cubic ScAl (Pm3̄m), Cu diffusion via vacancies, Al-site substitutional–vacancy pair, vacancy also on the Al site | PBEsol on r²SCAN geometries (remark: not checked against measurements) | solute–vacancy binding enthalpy at 0 K (positive when the pair is bound) -0.02 eV
NbSi2 (P6222), In migration by the vacancy mechanism, on Si's site, paired with a vacancy of Si | optB86b-vdW on r²SCAN geometries (remark: not checked against measurements) | solute–vacancy binding enthalpy at 0 K (positive when the pair is bound) 0.25 eV